First-principles data

Compound, Symmetry, System, Theory, Remark, Result
CaY2HfAs4, "P2/m, No. 10", "Ta dopant on a Hf site (Ta_Hf), 1-in-4 replacement", AM05, doubtful: it includes the strain energy of another functional's geometry, substitution energy 1.80 eV
Mg5ZnO6, "P-3m1, No. 164", "Hg dopant on a Zn site (Hg_Zn), 1-in-4 replacement", HSE06 hybrid DFT, -, substitution energy 4.09 eV
Lu3In3Te2Se4, "P1, No. 1", -, DFT (PBEsol), doubtful: it relaxed to a cell whose proportions differ from the given one's by over 8%, volume 28.2 Å³ per atom
Nb3Ni5Sb5, C2, -, r2SCAN meta-GGA, -, calculated band gap 0.54 eV
CaNi2Pd2Ga6, Amm2, -, HISS, -, calculated band gap 0.00 eV
SrO4Cl2, -, 2D slab, DFT (PBEsol), -, ionization potential 4.76 eV
Rb4KF5 (110), "I4/m, No. 87", 12.4-Å-thick slab, r2SCAN+rVV10, doubtful: it includes the strain energy of another functional's geometry, surface energy 0.37 J/m²
Rb2PdAgF6, "I4/mmm, No. 139", "neutral interstitial Rb (Rb_i), calculated in a cell of 30 atoms", DFT (PBEsol), -, density of states within about 0.4 eV of the Fermi level 0.216 states/eV per atom
YPd2Si2, "I4/mmm, No. 139", -, r2SCAN+SOC, -, energy of formation -0.99 eV per atom
Zn4SSe3, "P-4m2, No. 115", "As dopant on a Se site (As_Se) (site 2 of 2), 1-in-12 replacement", r2SCAN meta-GGA, -, lattice constant a 3.933 Å; lattice constant c 11.31 Å; mean distance from the doped site to its 4 nearest neighbours 2.408 Å; change in volume per atom -0.156 %
V2NiSi2 (001), "C2/m, No. 12", 7.6-Å-thick slab, HSE06 hybrid DFT, -, work function 4.19 eV
Cu3Si, "Pmmn, No. 59", -, optB86b-vdW, -, density of states within about 0.4 eV of the Fermi level 0.262 states/eV per atom
RhAl3, "Cmcm, No. 63", -, DFT (PBEsol), -, density of states within about 0.4 eV of the Fermi level 0.219 states/eV per atom
Cu2HgSnTe4, I-42m, "Cd substituting for Sn, 1 in 4", r2SCAN meta-GGA, -, calculated gap between filled and empty levels 0.000 eV
La2PdGe2, C2/m, -, HSE06 hybrid DFT, -, calculated band gap 0.00 eV
Ti3Fe2Al, P4/mmm, "(101) surface, 8.3 Å film", r2SCAN meta-GGA, -, mean distance to the nearest neighbour 2.484 Å; distance between the film's outermost nuclei 6.994 Å; shortest distance between two atoms 2.283 Å
HfZrSi2, "Amm2, No. 38", "Ga dopant on a Si site (Ga_Si) (next to 4 Hf, 2 Si and 3 Zr), 1-in-12 replacement", r2SCAN meta-GGA, -, lattice constant a 3.744 Å; lattice constant b 3.739 Å; lattice constant c 9.906 Å; mean distance from the doped site to its 9 nearest neighbours 2.729 Å; change in volume per atom 0.695 %
hexagonal YGaO3, "P63cm, No. 185", "Cu dopant on a Ga site (Cu_Ga), 1-in-6 replacement", DFT-LDA, -, calculated widest gap near the Fermi level 2.136 eV; calculated gap between filled and empty levels 0.778 eV
Ta, "Im-3m, No. 229", "substitutional Cu (Cu_Ta), 1-in-32 replacement", r2SCAN meta-GGA, -, substitution energy 0.72 eV
TaSn2Pt2Se10, "P-3m1, No. 164", "neutral Ta-on-Sn antisite (Ta_Sn), calculated in a cell of 45 atoms", rev-vdW-DF2, -, density of states within about 0.4 eV of the Fermi level 0.259 states/eV per atom
Ba2SnBiO6, "Fm-3m, No. 225", "neutral Sn-on-Bi antisite (Sn_Bi), vs. pure elements, 40 atoms/cell", LAK, doubtful: it includes the strain energy of another functional's geometry, defect formation energy -2.83 eV
Pt2Si, "P31m, No. 157", "Ta dopant on a Pt site (Ta_Pt) (4-fold site), 1-in-18 replacement", DFT (PBEsol), -, substitution energy 1.66 eV
orthorhombic MgSiN2, Pna21, "Mo substituting for Mg, 1 in 8", LDA+U, -, net spin moment of the cell 2 μB; largest spin moment on one atom 1.446 μB
Zr2AuZn, P4/mmm, "(110) surface, 8.7 Å film", DFT (PBEsol), -, density of states within about 0.2 eV of the Fermi level 1.139 states/eV per atom